Simulation summary

Crystal; Symmetry; Case; experiment; Functional; Remark; Result
cubic SrRuO3; Pm-3m; -; SrRuO3 (GdFeO3-type orthorhombic perovskite, Pnma): saturation moment per atom = 0.32 μB (approximate); GGA-PBEsol; -; magnetic moment 0.29 μB per atom
Co1 F6 Ga1; No. 148; uniaxially strained by -0.75% along [0001]; -; r²SCAN; -; magnetic moment 0.50 μB per atom
Al6 As6 Ga1 N1; No. 8; -; -; r²SCAN; -; average volume per atom 20.5 Å³/atom
Cd1 Se7 Zn6; No. 160; +0.75% (0001) biaxial strain; -; r²SCAN; -; calculated band-gap energy 1.44 eV
Cs2NbO3F; I4mm; -; -; LDA; -; average volume per atom 17.2 Å³/atom
Sb1 Tl3; No. 221; -; -; GGA-PBEsol; -; calculated band-gap energy 0.00 eV
Co5Ni3Pt2; Amm2; +4.5% shear strain between [010] and [001]; -; HSE; -; "mean density of states in a window of roughly ±0.2 eV centred on E_F 0.295 states/eV per atom; spin polarization near E_F -28.92 %; largest on-site spin moment 2.263 μ_B"
CaZnSi; P-6m2; -; -; HISS; -; average volume per atom 21.8 Å³/atom
Al3 Si2 Y2; No. 12; -2.4% (100) biaxial strain; -; HISS; -; mean density of states in a window of roughly ±0.2 eV centred on E_F 0.240 states/eV per atom
alpha-tungsten hexachloride; -; [1-100], [11-20] shear strain component = +4.5%; -; MACE-MPA-0+D3(BJ) (machine-learned potential); -; "strain energy 1.611 meV/atom; tangential stress 0.400 GPa"
Ag1 Cu1 Ni12 Zn2; No. 65; -; -; PBEsol+DMFT; -; "largest screened d-shell local moment in the paramagnetic phase 0.277 μ_B; maximum short-time (τ = 0) d-shell moment 1.020 μ_B; quasiparticle mass enhancement 2.199"
Hf3 Se5 Te3 Ti1; No. 156; uniaxially strained by +1.6% along [1-100]; -; r2SCAN+D3(BJ); -; average lateral strain -0.297 %
Hg1 Ir1 S4; No. 10; -; -; r²SCAN; doubtful: it includes the strain energy of another functional's geometry; E_form -0.22 eV atom⁻¹
cobalt disilicide; No. 58; -; CoSi2 (CaF2 type, Fm-3m): formation enthalpy = -23.6 kcal/mol (298 K); GGA-PBEsol; -; E_form -0.30 eV atom⁻¹
Cu2 H1 P1 Se4; No. 1; -; -; r²SCAN; -; effective mass of electrons 0.39 m_0
BaCaSnO4; Cmc21; -; -; evGW0@r2SCAN; -; calculated band-gap energy 4.74 eV